At the ωB97M-V//ωB97X-D3(BJ) level, the gas-phase ion-pair formation e⁻ + Ti(allyl)Cl3 → TiCl3⁻ + allyl⁺ + e⁻ (remark: not checked against measurements; far from the other functionals) shows a 0 K thermochemical limit for the reaction of 7.47 eV.

According to CCSD(T)//ωB97X-D3(BJ), the AlH⁻ + AsH$_3$⁺ ion-pair channel of gas-phase AlH(AsH$_3$) under electron impact (remark: not checked against measurements; the neutral has a lower form) has a 0 K thermochemical limit for the reaction of 9.64 eV.

At the r2SCAN-D4//ωB97X-D3(BJ) level, dissociative electron attachment to gas-phase WOF$_4$(AsH$_3$) yielding WOF$_3$(AsH$_3$)⁻ + F (remark: not checked against measurements; a ground state's spin is unsure) shows a 0 K thermochemical limit for the reaction of 4.08 eV.

At the r2SCAN-D4//ωB97X-D3(BJ) level, the gas-phase ion-pair formation e⁻ + SnCl4(NMe3) → SnCl3(NMe3)⁺ + Cl⁻ + e⁻ (remark: not checked against measurements) shows a 0 K thermochemical limit for the reaction of 6.35 eV.

According to ωB97M-V//ωB97X-D3(BJ), the gas-phase ion-pair formation e⁻ + HfCl3(OiPr) → HfCl2(OiPr)⁺ + Cl⁻ + e⁻ (remark: not checked against measurements) has a 0 K thermochemical limit for the reaction of 8.70 eV.

At the CCSD(T)//ωB97X-D3(BJ) level, the gas-phase dissociative ionization e⁻ + SeMe(SH) → SeMe + SH⁺ + 2 e⁻ (remark: not checked against measurements) shows a 0 K thermochemical limit for the reaction of 12.71 eV.

According to CCSD(T)//ωB97X-D3(BJ), the gas-phase electron-impact dissociative ionization e + RuO$_2$Cl$_2$ → RuOCl$_2$⁺ + O + 2e (remark: not checked against measurements; some of this molecule's thresholds have a large triples correction) has a 0 K thermochemical limit for the reaction of 13.69 eV.

According to PBE0-D3(BJ)//ωB97X-D3(BJ), the gas-phase dissociative ionization e⁻ + InMe2(SMe) → InMe2 + SMe⁺ + 2 e⁻ (remark: not checked against measurements) has a 0 K thermochemical limit for the reaction of 12.18 eV.

At the PBE0-D3(BJ)//ωB97X-D3(BJ) level, the gas-phase dissociative electron attachment e⁻ + Al(OiPr) → Al + OiPr⁻ (remark: not checked against measurements) shows a 0 K thermochemical limit for the reaction of 3.24 eV.

According to B2GP-PLYP-D3(BJ)//ωB97X-D3(BJ), dissociative electron attachment to gas-phase Mo(C$_2$H$_4$)(CO)$_4$ producing Mo(C$_2$H$_4$)(CO)$_3$⁻ and CO (remark: not checked against measurements) has a 0 K thermochemical limit for the reaction of 0.09 eV.

According to ωB97M-V//ωB97X-D3(BJ), dissociative electron attachment to gas-phase ZrF$_4$(C$_2$H$_4$) yielding ZrF$_3$(C$_2$H$_4$)⁻ + F (remark: not checked against measurements) has a 0 K thermochemical limit for the reaction of 4.13 eV.

At the PBE0-D3(BJ)//ωB97X-D3(BJ) level, the gas-phase dissociative electron attachment e⁻ + TMDSO → CH3SiHOSiH(CH3)2⁻ + CH3 (parent molecule: 1,1,3,3-tetramethyldisiloxane) (remark: not checked against measurements) shows a 0 K thermochemical limit for the reaction of 2.79 eV.

At the B2GP-PLYP-D3(BJ)//ωB97X-D3(BJ) level, the gas-phase ion-pair formation e⁻ + Zn(iPr)2 → Zn(iPr)⁻ + iPr⁺ + e⁻ (remark: not checked against measurements) shows a 0 K thermochemical limit for the reaction of 9.06 eV.

At the B2GP-PLYP-D3(BJ)//ωB97X-D3(BJ) level, dissociative electron capture by gaseous GeF$_4$ to give GeF$_3$ + F⁻ (remark: not checked against measurements) shows a 0 K thermochemical limit for the reaction of 1.93 eV.

At the r2SCAN-D4//ωB97X-D3(BJ) level, the gas-phase electron-impact dissociative ionization e + CdCl$_2$ → CdCl⁺ + Cl + 2e (remark: not checked against measurements) shows a 0 K thermochemical limit for the reaction of 12.63 eV.

According to B2GP-PLYP-D3(BJ)//ωB97X-D3(BJ), the electron-induced heterolytic cleavage InCl$_2$(OCH$_2$CF$_3$) → InCl(OCH$_2$CF$_3$)⁺ + Cl⁻ in the gas phase (remark: not checked against measurements) has a 0 K thermochemical limit for the reaction of 7.89 eV.

At the PBE0-D3(BJ)//ωB97X-D3(BJ) level, the gas-phase dissociative ionization e⁻ + TiCl(OEt) → Ti(OEt) + Cl⁺ + 2 e⁻ (remark: not checked against measurements; a ground state's spin is unsure) shows a 0 K thermochemical limit for the reaction of 18.19 eV.

At the r2SCAN-D4//ωB97X-D3(BJ) level, the NbO⁺ + OH⁻ channel in the electron-impact ion-pair dissociation of gas-phase NbO(OH) (remark: not checked against measurements) shows a 0 K thermochemical limit for the reaction of 10.49 eV.

According to PBE0-D3(BJ)//ωB97X-D3(BJ), the gas-phase dissociative ionization e⁻ + SnH(NMe2)2 → Sn(NMe2)2⁺ + H + 2 e⁻ (remark: not checked against measurements) has a 0 K thermochemical limit for the reaction of 8.15 eV.

According to PBE0-D3(BJ)//ωB97X-D3(BJ), the gas-phase dissociative ionization e⁻ + CrO2Me2 → Cr(O)Me2⁺ + O + 2 e⁻ (remark: not checked against measurements; the double hybrid and the other functionals disagree) has a 0 K thermochemical limit for the reaction of 13.26 eV.

According to B2GP-PLYP-D3(BJ)//ωB97X-D3(BJ), the gas-phase dissociative electron attachment e⁻ + InBr3(PMe3) → InBr3⁻ + PMe3 (remark: not checked against measurements) has a 0 K thermochemical limit for the reaction of -0.85 eV.

According to B2GP-PLYP-D3(BJ)//ωB97X-D3(BJ), the gas-phase ion-pair formation e⁻ + MeCHO → CH3CO⁺ + H⁻ + e⁻ (parent molecule: acetaldehyde) (remark: not checked against measurements) has a 0 K thermochemical limit for the reaction of 10.09 eV.

At the ωB97M-V//ωB97X-D3(BJ) level, the gas-phase ion-pair formation e⁻ + HNEtMe → CH2NHMe⁺ + CH3⁻ + e⁻ (parent molecule: ethylmethylamine) (remark: not checked against measurements) shows a 0 K thermochemical limit for the reaction of 9.20 eV.

At the B2GP-PLYP-D3(BJ)//ωB97X-D3(BJ) level, the gas-phase dissociative ionization e⁻ + MgH(NEtMe) → MgH⁺ + NEtMe + 2 e⁻ (remark: not checked against measurements) shows a 0 K thermochemical limit for the reaction of 9.95 eV.

According to B2GP-PLYP-D3(BJ)//ωB97X-D3(BJ), the gas-phase dissociative electron attachment e⁻ + GeH2(OMe) → GeH2⁻ + OCH3 (remark: not checked against measurements) has a 0 K thermochemical limit for the reaction of 1.68 eV.

At the PBE0-D3(BJ)//ωB97X-D3(BJ) level, the gas-phase ion-pair formation e⁻ + ZrCpBr2 → ZrBr2⁺ + Cp⁻ + e⁻ (remark: not checked against measurements) shows a 0 K thermochemical limit for the reaction of 10.12 eV.

At the ωB97M-V//ωB97X-D3(BJ) level, dissociative electron ionisation of an isolated SiF(NH$_3$) molecule into SiF⁺, neutral NH$_3$ and 2 outgoing electrons (remark: not checked against measurements) shows a 0 K thermochemical limit for the reaction of 7.90 eV.

At the B2GP-PLYP-D3(BJ)//ωB97X-D3(BJ) level, the gas-phase dissociative ionization e⁻ + AlCl3(NHMe2) → AlCl2(NHMe2) + Cl⁺ + 2 e⁻ (remark: not checked against measurements) shows a 0 K thermochemical limit for the reaction of 18.25 eV.

According to ωB97M-V//ωB97X-D3(BJ), the gas-phase dissociative electron attachment e⁻ + CuH(hfac) → CuH + hfac⁻ (hfac: hexafluoroacetylacetonato) (remark: not checked against measurements) has a 0 K thermochemical limit for the reaction of -1.27 eV.

According to ωB97M-V//ωB97X-D3(BJ), the electron-induced heterolytic cleavage TaCl$_4$(OSiH$_3$) → TaCl$_3$(OSiH$_3$)⁺ + Cl⁻ in the gas phase (remark: not checked against measurements) has a 0 K thermochemical limit for the reaction of 6.79 eV.

At the CCSD(T)//ωB97X-D3(BJ) level, the gas-phase dissociative ionization e⁻ + PH(NMe2) → P(NMe2)⁺ + H + 2 e⁻ (remark: not checked against measurements) shows a 0 K thermochemical limit for the reaction of 9.95 eV.

At the ωB97M-V//ωB97X-D3(BJ) level, the gas-phase dissociative electron attachment e⁻ + SiMeBr → SiBr⁻ + CH3 (remark: not checked against measurements) shows a 0 K thermochemical limit for the reaction of 1.93 eV.